Formula	Symmetry	System	Functional	Remark	Result
NiPtO3	R-3, No. 148	F-on-O substitution (F_{O}), 1 out of 24	r²SCAN	not the ground state	largest spin moment on one atom 1.647 μB
SrRu2Ga5	C2/m, No. 12	-	HISS	-	volume 18.4 Å³ per atom
Cd5ZnSe6	P31m, No. 157	(10-10) facet, d_slab = 6.4 Å	Stillinger-Weber (force field)	-	surface energy 0.79 J/m²
TiCoPtGa	-	(100) film, about 10 Å thick, with Al for the outermost Ga	HISS	-	density of states within about 0.2 eV of the Fermi level 0.451 states/eV per atom
NiGeO3	R-3, No. 148	-	vdW-DF-cx	-	net magnetic moment 0.40 μB per atom
In3Zn2Ga10P15	P1, No. 1	pair in the close arrangement	r2SCAN+D3(BJ)	doubtful	interaction energy of the pair (negative for attraction) 0.059 eV
Ba2Se3	P-1, No. 2	(0 1 0) facet, d_slab = 4.9 Å	r²SCAN	-	ionization potential 4.26 eV
CaZnAsH	R-3m, No. 166	neutral Ca self-interstitial (Ca_{i}), 56-site supercell	r²SCAN	doubtful	net spin moment of the cell 0.488 μB; largest spin moment on one atom 0.019 μB